Calculated properties

When initially bare rutile-phase TiO2(110) with O replaced by Cl (2 Cl per O) at an areal density of 1.7 O nm⁻² (surface area of 1.15 nm² per cell) is calculated with rev-vdW-DF2//r2SCAN+rVV10 (remark: a rebuilt layer, which a real surface needn't reach; sensitive to the slab's thickness), the shift of the vacuum level from the unmodified surface (against the potential deep in the slab) is 0.66 eV.